formula & case & functional & electron band mass [m0] \\
\hline
alpha-silver aluminium oxide & uniaxial [11-20] strain of +1.5% & WC & 0.48 \\